Calculated properties

We ran r²SCAN on carbon (C) in Fd-3m (constant hydrostatic P = −2 GPa, (111)[11-2] shear, other σij relaxed, stress and strain referenced to the state under P alone) and found that its length of the most stretched C–C bond at 17.5% shear strain is 1.616 Å, its length of the most stretched C–C bond at 21% shear strain is 1.632 Å, its length of the most stretched C–C bond at 24.5% shear strain is 1.648 Å, its length of the most stretched C–C bond at 28% shear strain is 1.663 Å, its length of the most stretched C–C bond at 30.2% shear strain is 1.677 Å and its length of the most stretched C–C bond at 31.5% shear strain is 1.698 Å.